First-principles data

Compound	Symmetry	Method	Result
Cu2Si (copper silicide)	I41/amd, No. 141	r2SCAN	width of the hyperbolic frequency range 0.00 eV; mean imaginary dielectric constant ε₂ due to interband transitions at wavelengths of 800 to 2500 nm 50
NaMgIrO4	Imma	r2SCAN	magnitude of CQ(Mg) 6.71 MHz; highest pure quadrupole resonance frequency of magnesium 1.94 MHz
C7H3NO4Pb	P21/c, No. 14	r2SCAN+rVV10	elastic constant C44 9.7 GPa; elastic constant C55 10.7 GPa; elastic constant C66 6.8 GPa; elastic constant C15 -1.3 GPa; elastic constant C25 2.4 GPa; elastic constant C35 -5.1 GPa
Mg4NiRh intermetallic	P4/mmm, No. 123	r2SCAN	formation enthalpy -0.2 eV atom⁻¹